Simulation summary

| Compound | Case | Theory | Remark | Result |
|---|---|---|---|---|
| bare C54-TiSi2(001) | C atom (bonded to 3 H and C; one of 2 alike) of intact adsorbed AlMe2(OiPr), coverage 0.64 per nm² | r²SCAN ΔSCF on r²SCAN+rVV10 geometries | its lab check passed, but had no case like this; the thin slab distorts; the surface is metastable, as it has a lower form; a bond of the surface opens | carbon 1s electron binding energy below the Fermi level after calibration against a single experimental peak 285.22 eV |
| amorphous SiO₂ surface with Si-CH₃ species at an areal density of 4.1 nm⁻² | C atom (in CO2; bonded to 2 O, and to C of the surface) of reacted CO2 (turned into C2H3O2 (with CH3 from the slab, on Si)), coverage 0.69 per nm² | PBEsol ΔSCF on r²SCAN+rVV10 geometries | its lab check passed, but had no case like this; one small patch, and a learned potential made the glass; other products may be lower | C 1s core-level binding energy (CLBE, from the surface's pre-adsorption vacuum level, aligned to one measured peak) 293.83 eV |
| bare Ru(0001) slab | C atom (in CH3; bonded to 3 H, and to 3 Ru of the surface) of the adsorbed product of the step SiMe3* → SiMe2* + Me* (earlier: SiMe3(NMe2) dissociates at its bond to NMe2), coverage 0.99 per nm² | r²SCAN ΔSCF on r²SCAN+rVV10 geometries | its lab check passed, but had no case like this; the product may have lower forms | carbon 1s electron binding energy below the Fermi level after calibration against a single experimental peak 284.18 eV |
| bare Ir(111) | C atom (in CH3; bonded to 3 H, and to Ir of the surface) of the adsorbed product of the step Pt(MeCp)Me3 → Pt(MeCp)Me2* + Me*, coverage 0.98 per nm² | r²SCAN ΔSCF on r²SCAN+rVV10 geometries | its lab check passed, but had no case like this; the product may have lower forms | carbon 1s electron binding energy below the Fermi level after calibration against a single experimental peak 282.84 eV |
| bare Mo(110) slab | C atom (in C2H6In; bonded to 3 H and In) of the adsorbed product of the step InMe3 → InMe2* + Me*, coverage 0.89 per nm² | r²SCAN ΔSCF on r²SCAN+rVV10 geometries | its lab check passed, but had no case like this; the product may have lower forms; a charge-transfer final state, so the main line may lie higher | carbon 1s electron binding energy below the Fermi level after calibration against a single experimental peak 283.69 eV |
| clean m-HfO₂(001) | C atom (bonded to 3 H and C) of intact adsorbed EtSH, coverage 0.95 per nm² | PBEsol ΔSCF on r²SCAN+rVV10 geometries | its lab check passed, but had no case like this; the surface is metastable, as it has a lower form; at best metastable, as a reacted form is lower | C 1s core-level binding energy (CLBE, from the surface's pre-adsorption vacuum level, aligned to one measured peak) 290.68 eV |
| Si(100)-(2×1):H,OH with one of each on every dimer and all OH along the same edge of the row | C atom (in a molecule with no bond to the surface; bonded to 2 O and C) of intact adsorbed acetic acid, coverage 0.85 per nm² | r²SCAN ΔSCF on r²SCAN+rVV10 geometries | at best metastable, as a reacted form is lower; less sure, as electrons probably drifted into a level that the hole pulls down; a charge-transfer final state, so the main line may lie higher | C 1s core-level binding energy (CLBE, from the surface's pre-adsorption vacuum level, aligned to one measured peak) 292.92 eV |
| NH₂/NH-terminated a-Si₃N₄ (4.3 NH₂ nm⁻², 4.3 NH nm⁻²) | C atom (bonded to 3 H and Al; one of 3 alike) of intact adsorbed AlMe3, coverage 0.86 per nm² | r²SCAN ΔSCF on r²SCAN+rVV10 geometries | its lab check passed, but had no case like this; one small patch, and a learned potential made the glass; the surface is metastable, as it has a lower form | C 1s core-level binding energy (CLBE, from the surface's pre-adsorption vacuum level, aligned to one measured peak) 287.02 eV |
| hydroxylated monoclinic ZrO2(-111), with 4.5 bridging OH per nm² | C atom (in C9H17N2O3Zr; bonded to 3 H and N; one of 4 alike) of the adsorbed product of the step O-Zr(C5H5)(NMe2)2* + O3 → O-Zr(NMe2)2(C5H5O3)* (earlier: ZrCp(NMe2)3 binds at O-H and loses NMe2 as HNMe2), coverage 0.75 per nm² | HSE06 ΔSCF on r²SCAN+rVV10 geometries | its lab check passed, but had no case like this; the product may have lower forms | C 1s core-level binding energy (CLBE, from the surface's pre-adsorption vacuum level, aligned to one measured peak) 290.01 eV |